Computed values

bixbyite In2O3 [Ia-3], Al on In's site, charge +1, spin 1/2, on the In site with 6 O at a mean 2.19 Å, about C2 symmetry, nucleus: In with 6 O at 2.17 to 2.25 Å, 4.84 Å from the atom with the most spin, mean of 2 alike / r²SCAN on HSE06 geometries (remark: the isotropic part lacks core polarization) / indium-115 isotropic HFC constant: -8.76 MHz / b(¹¹⁵In) (A∥ = a + 2b): 0.33 MHz
indium gallium zinc oxide [P2/m, monoclinic], Zn-on-In antisite defect (Zn_In), Ga and Zn ordered in rows, charge +1, spin 1, on the In site with 6 O at a mean 2.19 Å, about Cs symmetry, nucleus: In with 6 O at 2.15 to 2.24 Å, 2.24 Å from the atom with the most spin, mean of 2 alike / r²SCAN on HSE06 geometries (remark: the isotropic part lacks core polarization) / indium-115 isotropic HFC constant: -25.6 MHz / b(¹¹⁵In) (A∥ = a + 2b): -0.59 MHz